With r²SCAN, we obtain for YCu$_9$Ga$_2$ (I4$_1$/amd) a density of 8.14 g/cc, an energy above the convex hull of competing phases of 34 meV per atom, an E$_{coh}$ of 3.91 eV per atom and a DOS at the Fermi level of 0.44 per eV per atom.

With Boltzmann equation in r2SCAN, with Na's mass set to 132.9, we obtain for olivine-type NaTmGeO$_4$ (temperature: 300, mass of: Na, mass: 132.9) a coherence fraction κ$_C$/(κ$_P$ + κ$_C$) at 300 K from r2SCAN BTE calculations with one element's mass modified of 7.53 %, a four-phonon scattering fraction for heat-carrying modes at 300 K from the Boltzmann transport equation with r2SCAN and an altered atomic mass for one element of 10.0 %, a mean free path above which phonons carry half of the heat at 300 K (Boltzmann transport equation, r²SCAN, altered mass for one element) of 51.1 nm, a lattice thermal conductivity along the a axis at 300 K from the Boltzmann transport equation in r2SCAN with the atomic mass of one element changed of 2.87 W m-1 K-1, a b-axis lattice thermal conductivity at 300 K (BTE, r2SCAN) with the atomic mass of one element changed of 3.90 W m-1 K-1 and a r²SCAN Boltzmann transport lattice thermal conductivity κ$_{lat}$ along c at 300 K with an artificial mass for one element of 3.41 W m-1 K-1.

Calculations on MnP-type NiSi (Pnma) with r²SCAN yield a 300 K resistivity of 8-nm-wide square nanowires calculated with the r²SCAN functional of 16.8 micro-ohm cm.

With Eliashberg theory (on r2SCAN's linear response, with PBEsol's spin-orbit correction), we obtain for LiSb$_2$Te$_4$ (R$\bar{3}$m) a r2SCAN electronic specific heat coefficient γ, including any spin-orbit correction of 9.24 mJ/(mol K²), a r2SCAN superconducting critical temperature from the anisotropic Eliashberg equations with any spin–orbit coupling (SOC) correction applied of 0.3 K, a λ$_e$-ph of 0.42, a superconducting T$_c$ within the isotropic approximation to Eliashberg theory of 0.2 K, a r2SCAN London penetration depth λ$_L$ in the clean limit, including any SOC correction of 89 nm and an intrinsic coherence length ξ$_0$ (r²SCAN, SOC-corrected where applicable) of 2091 nm.

Calculations on Nb$_5$Si$_3$ (pentaniobium trisilicide) (I4/mcm) with r²SCAN yield a density of 7.13 g/cc, an energy above the convex hull of competing phases of 44 meV per atom, an E$_{coh}$ of 6.46 eV per atom and a DOS at the Fermi level of 0.47 per eV per atom. In the lab, it shows a density of 7.09 g/cm³ (α, tetragonal, from X-rays).

Calculations on CuAl$_2$Se$_4$ (I$\bar{4}$) with r2SCAN+rVV10 yield a bulk modulus B of 39 GPa.

Calculations on CaAs$_2$O$_6$ (P$\bar{3}$1m) with r²SCAN yield a ΔH$_f$ of -1.93 eV per atom.

Calculations on Ca$_3$SiO$_5$ (tricalcium silicate) (P6$_3$mc) with r2SCAN, harmonic yield a min. optical phonon freq. at Γ (DFT-r2SCAN, neg. if imag.) of 56 cm-1, a frequency of the top phonon branch at Γ at the r2SCAN level, ignoring LO-TO splitting of 921 cm-1, a lowest cell-doubling phonon frequency (r2SCAN, negative if imaginary) of 81 cm-1, a largest-magnitude imaginary frequency in the r2SCAN phonon spectrum (shown as negative, 0 if none) of 0 cm-1, a highest phonon frequency calculated with r2SCAN of 994 cm-1 and a ⟨ω$_{ph}$⟩ (r2SCAN) of 384 cm-1.

With r2SCAN+U, we obtain for BeGeN$_2$ (I$\bar{4}$2d) (temperature: 300) a c-axis lattice thermal conductivity at 300 K from the Boltzmann transport equation with r2SCAN+U of 88.21 W m-1 K-1.

Calculations on Li2BaGeSe4 (I-42m) with r²SCAN yield a bulk modulus B of 36 GPa.

With r2SCAN+rVV10, we obtain for Hf$_2$Sb$_3$Te (010) (Pnnm) a WF of 4.27 eV.

With r²SCAN, we obtain for Zn$_2$VO$_4$ (Imma) a maximum local magnetic moment of 0.77 μ_B, a saturation magnetization of 0.00 T and an E(lowest non-FM order) − E(FM) of -16 meV per magnetic atom.

With r²SCAN, we obtain for β-diniobium carbide (2$\bar{1}$$\bar{1}$2) a γ$_{surf}$ of 3.02 J m-2.

With Boltzmann equation in the hybrid HSE06, we obtain for KCuZrSe$_3$ (Cmcm) a fraction of the lattice thermal conductivity due to wave-like tunneling at 300 K with the HSE06 hybrid functional of 16.25 %, a HSE06 Boltzmann-transport lattice thermal conductivity anisotropy (highest/lowest direction) at 300 K of 4.32, a lattice contribution to the thermal conductivity at 300 K, minimized over direction (Boltzmann equation, HSE06 hybrid functional) of 0.45 W m-1 K-1, a mode-averaged phonon linewidth normalized by frequency at 300 K with the HSE06 hybrid functional of 5.4 % and an average κ$_L$ at 300 K (HSE06, BTE) of 1.37 W m-1 K-1.

Calculations on KNd(CO$_3$)$_2$ (Pmn2$_1$) with r2SCAN+rVV10 yield a density of 3.80 g/cc and an energy above the convex hull of competing phases of -36 meV per atom.

Calculations on GdAsTe (Pnma) with r²SCAN yield a calculated E$_{gap}$ of 0.32 eV.